Calculations on bis(ethylcyclopentadienyl)ruthenium adsorbed on a full inhibitor layer of hexanethiol (bound by HexSH → C6H13S* + ½ H2; 5.7 per nm²), less one molecule per cell, on clean (0001) facet of Ru (1.57 nm² cell) with transition-state theory on optB88-vdW//r²SCAN+rVV10 (remark: not checked against measurements; with estimated vibrations) yield a common logarithm of k_des in s⁻¹ for the molecularly adsorbed species leaving intact at 150 °C of 9.4, a common logarithm of k_des in s⁻¹ for the molecularly adsorbed species leaving intact at 250 °C of 11.1 and a common logarithm of k_des in s⁻¹ for the molecularly adsorbed species leaving intact at 350 °C of 12.2.
With transition-state theory on r²SCAN+rVV10, we obtain for the reaction [C2H4S2]H* + MoO2Cl2 → [C2H4S2]MoO2Cl* + HCl at a full inhibitor layer of 1,2-ethanedithiol (bound by ethanedithiol → C2H5S2* + ½ H2; 3.4 per nm²) on clean TiN (100) facet (1.78 nm² cell, gas at 10 Pa) (remark: not checked against measurements; a higher saddle may lie on the way; an unconfirmed saddle; the reference layer relaxed to a lower form; with estimated vibrations) a log10 of the site-normalized net reaction rate in s⁻¹ at 250 °C, with competing channels neglected of 1.3, a log10 of the site-normalized net reaction rate in s⁻¹ at 400 °C, with competing channels neglected of 4.1 and a log10 of the site-normalized net reaction rate in s⁻¹ at 550 °C, with competing channels neglected of 4.1.
Calculations on the reaction O-H* + B2H6 → O-B2H5* + H2 on amorphous HfO2 with 6.7 OH per nm² (1.19 nm² cell, gas at 10 Pa) with transition-state theory on optB88-vdW//r²SCAN+rVV10 (remark: r2SCAN+rVV10 missed its lab check on sticking probabilities; a lower path may exist; one patch of a glass that a learned potential made; other bonds change too) yield a log10 of the site-normalized net reaction rate in s⁻¹ at 150 °C, with competing channels neglected of -1.8, a log10 of the site-normalized net reaction rate in s⁻¹ at 250 °C, with competing channels neglected of -1.4, a log10 of the site-normalized net reaction rate in s⁻¹ at 350 °C, with competing channels neglected of -1.2 and a log10 of the site-normalized net reaction rate in s⁻¹ at 450 °C, with competing channels neglected of -1.0.
With rev-vdW-DF2//r²SCAN+rVV10, we obtain for the reaction SiMe2(tBu)(NMe2) → C8H20NSi* + H* (by C-H scission; SiMe2(tBu)(NMe2) = (tert-butyl)(dimethylamino)dimethylsilane) on clean (110) facet of W (1.13 nm² cell) (remark: not checked against measurements) a ΔE_rxn (separated reactants → adsorbed products, surface annealed) of -1.98 eV.